With LDA, we obtain for the neutral Si vacancy (site 7 of 9) in ordered Si2.25Ge0.75N4 in #1 (28-atom cell, from the pure elements) (remark: doubtful: it includes the strain energy of another functional's geometry) a ΔE_f of 12.4 eV.
With PBE, we obtain for neutral Cu at an interstitial site in ScIn4AlN6 in #8 (36-atom cell, from the pure elements) a ΔE_f of 2.9 eV.
Calculations on a neutral Y-on-Sc antisite in YSc2N3 in P-3m1 (24-atom cell, from the pure elements) with PBE (remark: doubtful: it includes the strain energy of another functional's geometry) yield a ΔE_f of 1.0 eV.
With r²SCAN, we obtain for the neutral In vacancy (site 1 of 2) in InGaAlAs3 in #25 (24-atom cell, from the pure elements) (remark: doubtful: it includes the strain energy of another functional's geometry) a ΔE_f of 3.6 eV.